Computed values

Calculations on La₂IrPt₃Sb₄ (space group P4̄m2) with r2SCAN yield a platinum 5d occupation number per atom of 9.1, a DOS-weighted average of E − EF over occupied Pt 5d states of -3.92 eV, an antimony 5s occupation number per atom of 1.6, a DOS-weighted average of E − EF over occupied Sb 5s states of -10.20 eV, an antimony 5p occupation number per atom of 3.3 and a DOS-weighted average of E − EF over occupied Sb 5p states of -4.23 eV.